Computed values

Calculations on tetragonal Ta₂Nb₂CN₃ (#139) with r2SCAN yield a cell length a of 4.421 angstrom, a length of lattice vector c of 8.868 angstrom, a calculated density of 11.53 g/cm³, an average nearest-neighbor distance of 2.191 angstrom, a minimum first-shell distance around Nb of 2.158 angstrom and a maximum distance from Nb to its first-shell neighbors of 2.276 angstrom. Calculations on monoclinic NiCu₄ (#12) (+1% biaxial strain in the (100) plane) with r2SCAN yield a N(E) within ~0.2 eV of E_F of 0.414 states/eV per atom.